formula	system	theory	remark	result
Si-H scission by H$_2$F$_3$⁻ (aq., Si(OSiH$_3$)$_3$-H cluster for native Si oxide)	3 further explicit waters, etchant at 1 mol/L, associative path	ωB97M-V/C-PCM//B3LYP-D4	this method missed its lab check; the change with temperature is unreliable; B3LYP-D4 and ωB97M-V disagree, so the saddle may be misplaced	log10 of the Eyring rate per bond in s⁻¹ (80 °C, 1 mol/L of etchant) -2.1
amorphous mixed oxide of indium, gallium and zinc in the atomic proportions 2:1:1	O atom (bonded to 3 In and 1 Zn; 3.63 Å from the defect) at an O vacancy (charge 0; the missing O was bonded to 1 In, 1 Ga and 1 Zn; nearest metals Ga at 1.4 Å, In at 1.8 Å, Zn at 2.0 Å, In at 3.6 Å and In at 3.8 Å)	r²SCAN	such values missed their lab check; a learned potential made the glass	quadrupole coupling C_Q of ¹⁷O 3.20 MHz; field-gradient asymmetry η 0.80